YbSr4F10 (I4/mmm) was studied in r2SCAN, where its resistivity times mean free path along worst axis equals 535 ×10⁻¹⁶ Ω m².
Within r2SCAN, UCrOSe2 (C2/m) is found to have a calculated band gap of 0.0 eV.
Within r2SCAN, SnCu4Y (F-43m) is found to have a states at the Fermi level of 0.58 per eV per atom.
SmNdGeI2 (P3m1) was studied in r2SCAN+rVV10, where its hole mass (in the ab plane) equals 0.72 m_e and its hole mass (along c) equals 7.6 m_e.